DFT results

Task: estimate the r²SCAN result for lanthanum rhodium zinc silicide (La₃Rh₂Zn₂Si₄) [#71].
Answer: wavelength of the reflectance dip 670 nm and reflectivity at the bottom of the spectral dip 47 %